- HfS2 (space group Fd-3m): r2SCAN+D3(BJ) ΔE vs. 1T structure 9.29 meV atom⁻¹